Calculated properties

Q: What does TASK give for AuCs2H5 (100) [I4mm, no. 107] (12.4 Å thick film)?
A: The electron affinity is 0.30 eV.

Task: estimate the HSE06 result for Zn2SrF6 (11-20) [P-31m, no. 162] (5.3 Å thick film).
Answer: electron affinity 2.58 eV

Task: estimate the HSE06 result for K2CN2 (100) [C2/m, no. 12] (8.1 Å thick film).
Answer: electron affinity 1.09 eV

Task: estimate the HLE16 result for Lu2Ge2O7 (110) [C2/m, no. 12] (5.4 Å thick film).
Answer: electron affinity 3.60 eV

Q: What does PBEsol give for CsO3Cl (11-20) [R3m, no. 160] (6.3 Å thick film)?
A: The electron affinity is 1.00 eV.

Task: estimate the AM05 result for a 2D sheet of YFBr2.
Answer: electron affinity 3.47 eV

Task: estimate the revTPSS result for AuBa2O2I (11-20) [R-3m, no. 166] (6.5 Å thick film).
Answer: electron affinity 1.73 eV

Q: What does PBEsol+D3 give for ZnHg3Te4 (11-20) [R3m, no. 160] (9.1 Å thick film)?
A: The electron affinity is 3.86 eV.

Q: What does MVS give for a 2D sheet of IrSF (remark: doubtful)?
A: The electron affinity is 4.06 eV.

Q: What does PBEsol give for the (100) surface of Sc4GeO8 [C2/m] (15.1 Å film)?
A: The electron affinity is 5.03 eV.

Task: estimate the PBEsol result for InMgBr3 (010) [Pnma, no. 62] (5.9 Å thick film).
Answer: electron affinity 2.90 eV

Q: What does HSE12 give for the (100) surface of FrAgS [Cmcm] (10.7 Å film)?
A: The electron affinity is 1.93 eV.

Q: What does rVV10 give for In3P2As (100) [Pmn21, no. 31] (10.5 Å thick film)?
A: The electron affinity is 4.36 eV.

Q: What does HSE12s give for LaOH (110) [F-43m, no. 216] (11.9 Å thick film)?
A: The electron affinity is 0.85 eV.

Q: What does LDA give for a 2D sheet of Pt5Se7Te3 [Cm, no. 8] (layer number N = 1) (remark: doubtful)?
A: The electron affinity is 4.73 eV.

Task: estimate the HISS result for MnBaP2Se8 (10-10) [P-3, no. 147] (15.8 Å thick film).
Answer: electron affinity 6.04 eV